{"formula": "FeV2TeS5", "sg": "Cm, monoclinic", "xc": "r2SCAN+rVV10", "mean distance from the V site to its 7 nearest neighbours [Å]": 2.445}